LiMgGa10O16 in C222_1 by PBEsol => bulk modulus K 181 GPa